DFT results

crystal  space group  system  method  remark  result
monoclinic ScAl$_5$N$_6$  Cm  $\mathrm{V_{N}}^{×}$ center (site 2 of 6), 36-atom simulation cell  DFT-PBEsol  -  computed largest gap near E$_F$ 1.112 eV; computed energy gap between occupied and unoccupied states 0.218 eV
NaMgBO3  C2/c  -  HSE06@PBE  -  computed largest gap near E$_F$ 5.360 eV; computed energy gap between occupied and unoccupied states 5.360 eV
trigonal Al$_3$NP$_2$  P3m1  -  hybrid DFT (HSE06)  -  computed largest gap near E$_F$ 0.854 eV; computed energy gap between occupied and unoccupied states 0.854 eV
rhombohedral CdMgSSe  R3m  -  DFT-PBE  -  computed largest gap near E$_F$ 1.605 eV; computed energy gap between occupied and unoccupied states 1.605 eV
Sb$_4$S$_3$Te$_3$  -  two-dimensional crystal  PW91  -  computed largest gap near E$_F$ 0.893 eV; computed energy gap between occupied and unoccupied states 0.893 eV
rhombohedral Al$_2$CS  R3m  -  DFT (LDA)  -  computed largest gap near E$_F$ 0.872 eV; computed energy gap between occupied and unoccupied states 0.872 eV
K2PtCl4  P4/mmm  -  HSE03  -  computed largest gap near E$_F$ 3.032 eV; computed energy gap between occupied and unoccupied states 3.032 eV
tetragonal HfZrO$_4$  P$\bar{4}$m2  at a (001) biaxial strain of +2.4%  DFT (LDA)  -  computed largest gap near E$_F$ 3.702 eV; computed energy gap between occupied and unoccupied states 3.702 eV
In2GaP3  Imm2  Ge substituting for Ga, 1 in 5  DFT (r2SCAN)  -  computed largest gap near E$_F$ 0.954 eV; computed energy gap between occupied and unoccupied states 0.000 eV
orthorhombic Pb$_2$HfTiO$_6$  Pmm2  $\mathrm{Cl_{O}}$ center (next to 1 Hf and 1 Ti), 8.33% Cl substitution  DFT (r2SCAN)  -  computed largest gap near E$_F$ 2.374 eV; computed energy gap between occupied and unoccupied states 0.019 eV
antifluorite Li$_2$S  Fm$\bar{3}$m  $\mathrm{V_{S}}^{×}$ center, 48-atom simulation cell  DFT (LDA)  -  computed largest gap near E$_F$ 1.837 eV; computed energy gap between occupied and unoccupied states 1.141 eV
trigonal Ca$_2$Mg$_4$AsBi$_3$  P3m1  $\mathrm{V_{Bi}}^{×}$ center (site 3 of 3), 30-atom simulation cell  HSEsol  doubtful  computed largest gap near E$_F$ 0.996 eV; total spin moment per cell 1 Bohr magnetons